DFT results

Compound, Symmetry, Functional, Compression modulus [GPa]
intermetallic V₂IrRh₅, "Amm2, No. 38", r2SCAN meta-GGA, 290
titanium palladium antimonide Ti₆PdSb, "Pm3̄, No. 200", HSEsol, 148